{"compound": "Bi3NbO7", "space_group": "C2221", "system": "Ni on Bi's site", "method": "the study of a defect (r2SCAN, against HSE06's band edges)", "defect formation enthalpy at mid-gap EF under the growth conditions most favourable to the defect [eV]": 1.02}